Computed values

GaInLu2O6 (#146)
functional: PBE0
remark: doubtful: it includes the strain energy of another functional's geometry
ΔE_mix vs. R3 GaIn3O6 and R3 GaLu3O6: -5.851 meV atom⁻¹